* La2Ru3Ge5 [Ibam], r2SCAN structure, axes c < a < b: r2SCAN+SOC ⟨v_F⟩ 3.40 ×10⁵ m/s
* pristine Co(0001), reaction Mo(C6H6)2 → Mo(C6H6)* + C6H6*, 0.84 nm² supercell: rev-vdW-DF2//r2SCAN+rVV10 (remark: not checked against measurements; a structure isn't fully relaxed) E(adsorbed products) − E(separated reactants), with the surface annealed -2.55 eV
* bond scission in adsorbed SiHF3 yielding SiF3* + H* on the Ni/Si termination of NiSi(010) (Miller indices for b < a < c): rev-vdW-DF2 (remark: this method missed its lab check) activation barrier relative to the adsorbed reactant 0.01 eV, transition-state energy relative to the gas-phase reactant -0.40 eV
* InGaZnO4 in a low-density amorphous state at 4.75 g/cm³, O atom (bonded to 1 In, 1 Ga and 1 Zn; 3.48 Å from the defect) at interstitial H (charge -1; as a hydroxyl; nearest metals Zn at 2.4 Å, In at 2.6 Å, In at 2.6 Å, In at 2.9 Å and Zn at 3.2 Å): r2SCAN meta-GGA (remark: not checked against measurements; a learned potential made the glass; it may ionize in a larger cell; metals trap two of the electrons, and in HSE06 such forms are almost never as stable as charge +1; without the cell's charged background, about 0.2 eV higher per unit of positive charge; with the core hole its sign may differ) O 1s binding energy shift in the initial-state approximation, relative to the O mean in the pristine film -0.20 eV, initial-state ΔBE(O 1s) vs. the same atom without the defect -0.06 eV